Task: estimate the r2SCAN+rVV10 result for TlHo$_{3}$As$_{4}$O$_{16}$ in Pmmn, orthorhombic.
Answer: heat of formation -2.32 eV per atom

Task: estimate the r2SCAN+rVV10 result for TcSn$_{4}$Hg$_{3}$Ag$_{8}$Te$_{8}$Se$_{8}$ in C2, monoclinic.
Answer: heat of formation -0.14 eV per atom

Q: What does r2SCANh give for Al$_{16}$GaCu$_{8}$Ag$_{7}$S$_{32}$ in Cm, monoclinic?
A: The heat of formation is -0.93 eV per atom.

Task: estimate the r2SCAN result for rhombohedral USc₆C₆ in R-3, No. 148.
Answer: heat of formation -0.42 eV per atom